DFT results

RuB (P-6m2), Mg substituting for Ru, 1 in 18
functional: DFT (PBEsol)
density of states within about 0.4 eV of the Fermi energy: 0.305 states/eV per atom

Ca₂Zn₄AlGe₃ (P4̄m2, #115), neutral interstitial Al (Alᵢ), 40-atom supercell
functional: BEEF-vdW
density of states within about 0.4 eV of the Fermi energy: 0.223 states/eV per atom

Sc₂SbS (Pnma, #62)
functional: DFT (PBEsol)
density of states within about 0.4 eV of the Fermi energy: 0.439 states/eV per atom

D03 Fe₃Ga, Al on the Fe site (Al_Fe) (next to 8 Fe), substitution level 1/24
functional: r2SCAN meta-GGA
density of states within about 0.4 eV of the Fermi energy: 0.754 states/eV per atom
spin polarization P close to the Fermi level: -56.03 %
total spin magnetic moment of the cell: 57.97 μB
highest spin moment of any atom: 2.712 μB

MnCo₂Al (P4/mmm, #123)
functional: DFT (PBEsol)
density of states within about 0.4 eV of the Fermi energy: 0.619 states/eV per atom
spin polarization P close to the Fermi level: 61.18 %
highest spin moment of any atom: 2.691 μB

MnAu₂Al (P4/mmm, #123)
functional: HSE06 hybrid DFT
remark: not the ground state
density of states within about 0.4 eV of the Fermi energy: 0.289 states/eV per atom
spin polarization P close to the Fermi level: -22.30 %
highest spin moment of any atom: 4.441 μB

Pt3Cu2 (P-3m1), Zn substituting for Cu, 1 in 14
functional: r2SCAN meta-GGA
density of states within about 0.4 eV of the Fermi energy: 0.733 states/eV per atom

Zr₂Ti₂Nb₂Ni₉ (P1, #1)
functional: r2SCAN meta-GGA
density of states within about 0.4 eV of the Fermi energy: 0.839 states/eV per atom
formation energy referenced to the Cm phases of Ti₂Nb₄Ni₉ and Zr₄Ti₂Ni₉: 6.955 meV per atom

PtAu2Zn (P4/mmm), neutral Zn vacancy, 32-atom cell
functional: r2SCAN meta-GGA
density of states within about 0.4 eV of the Fermi energy: 0.219 states/eV per atom

Ca₂Cu₄Si₃P (P4mm, #99), neutral Si on the P site (Si_P), 40-atom supercell
functional: r2SCAN+D4
density of states within about 0.4 eV of the Fermi energy: 0.262 states/eV per atom

Nb₄IrPd₃Si₄ (Pm, #6), Al on the Si site (Al_Si) (site 4 of 4), substitution level 1/8
functional: DFT (PBEsol)
density of states within about 0.4 eV of the Fermi energy: 0.518 states/eV per atom

WMo₂VSe₈ (Pmm2, #25)
functional: GFN1-xTB (tight binding)
remark: doubtful: it relaxed to a cell whose proportions differ from the given one's by over 8%
density of states within about 0.4 eV of the Fermi energy: 0.500 states/eV per atom